Simulation summary

With r2SCAN meta-GGA, we obtain for V2CuCS2 (P3m1) (remark: doubtful) a room-temperature resistivity of 209.2 uOhm cm.
With DFT (PBEsol), we obtain for Nb4Ti3Mo2 (P-3m1) (at the lattice parameters of Nb4W3Mo2) (remark: doubtful) a room-temperature resistivity of 56.6 uOhm cm.
With r2SCAN meta-GGA, we obtain for Ti3InC2 MAX phase a room-temperature resistivity of 14.7 uOhm cm.
With DFT (PBEsol), we obtain for Ca2Cu3Sb (R-3m) a room-temperature resistivity of 26.8 uOhm cm.
Calculations on Nb4Ta3Mo2 (P-3m1) with r2SCAN meta-GGA yield a room-temperature resistivity of 19.9 uOhm cm.
Calculations on LiZn3 (P63/mmc) with DFT (PBEsol) yield a room-temperature resistivity of 6.4 uOhm cm.
With r2SCAN meta-GGA, we obtain for LaHfP2 (R-3m) a room-temperature resistivity of 18.9 uOhm cm.
Calculations on BaPtGe3 (I4mm) with DFT (PBEsol) yield a room-temperature resistivity of 18.8 uOhm cm.
Calculations on ScNi4Cd (F-43m) (on the lattice of ScNi4Zn) with r2SCAN meta-GGA yield a room-temperature resistivity of 10.4 uOhm cm.
Calculations on Mo4CuPt3 (Amm2) with DFT (PBEsol) yield a room-temperature resistivity of 30.2 uOhm cm.
With DFT (PBEsol), we obtain for TiRu2Al3 (P4/mmm) (at the lattice parameters of TiCo2Al3) a room-temperature resistivity of 15.2 uOhm cm.
Calculations on Sc3GaO (Pmmm) with DFT (PBEsol) yield a room-temperature resistivity of 30.2 uOhm cm.
Calculations on BaAgCuZn (R3m) with DFT (PBEsol) yield a room-temperature resistivity of 23.4 uOhm cm.
Calculations on Cu5ZnAl2 (Cmmm) (at the lattice parameters of Ni5ZnAl2) with DFT (PBEsol) yield a room-temperature resistivity of 3.1 uOhm cm.
With DFT (PBEsol), we obtain for K2NbRuO6 (Fm-3m) a room-temperature resistivity of 14.9 uOhm cm.
With r2SCAN meta-GGA, we obtain for Ta2Rh (I4/mcm) a room-temperature resistivity of 63.9 uOhm cm.
With DFT (PBEsol), we obtain for ordered Ta0.5Nb0.5Mo (Fm-3m) a room-temperature resistivity of 4.2 uOhm cm.
With DFT (PBEsol), we obtain for SrPdAl3 (I4mm) a room-temperature resistivity of 14.0 uOhm cm.
With r2SCAN meta-GGA, we obtain for Sr2CdAu (Amm2) a room-temperature resistivity of 27.2 uOhm cm.
Calculations on Hf4N2AsSb (P-6m2) with DFT (PBEsol) yield a room-temperature resistivity of 30.3 uOhm cm.
Calculations on ordered Zr2Se0.5S0.5 (P-6m2) with r2SCAN meta-GGA yield a room-temperature resistivity of 75.9 uOhm cm.
With r2SCAN meta-GGA, we obtain for ZrV2Mo3 (Cmmm) (at the lattice parameters of TiV2Mo3) a room-temperature resistivity of 12.7 uOhm cm.
Calculations on La4CS2 (Cmmm) with DFT (PBEsol) yield a room-temperature resistivity of 45.7 uOhm cm.
Calculations on ZrTa2AlC2 (P63mc) with r2SCAN meta-GGA yield a room-temperature resistivity of 29.8 uOhm cm.